Calculated properties

formula	system	theory	remark	lg(r_net / s⁻¹) per site, competing pathways excluded, T = 250 °C	lg(r_net / s⁻¹) per site, competing pathways excluded, T = 400 °C	lg(r_net / s⁻¹) per site, competing pathways excluded, T = 550 °C
a-SiO2 (4.1 OH/nm²)	reaction O-H* + MoCl5 → O-MoCl4* + HCl at a full inhibitor layer of tris(dimethylamino)(methyl)silane (bound by SiMe(NMe2)3 + H* → SiC5H15N2* + C2H7N; 1.4 per nm²), 1.45 nm² cell, gas at 10 Pa	transition-state theory on rev-vdW-DF2//r2SCAN+rVV10	not checked against measurements; from a constrained structure, not a true saddle; one patch of a glass that a learned potential made; the adsorbed precursor is ionized, so this holds only at about one per cell; the slab has a lower form; with estimated vibrations	-0.9	-0.8	-0.7